Calculated properties

Q: What does r2SCAN+U shifted to the HSE06 gap give for Na2ScMoO4 [P2/m]?
A: The refractive index n for 589 nm light polarised normal to (001) is 1.96, the index of refraction for a-polarized light (589 nm) is 2.16 and the refractive index along the b axis at 589 nm is 2.16.

Q: What does r2SCAN shifted to the HSE06 gap give for Cs3LiP2O7 [C222_1]?
A: The index of refraction for a-polarized light (589 nm) is 1.62, the refractive index along the b axis at 589 nm is 1.63 and the nc(589 nm) is 1.62.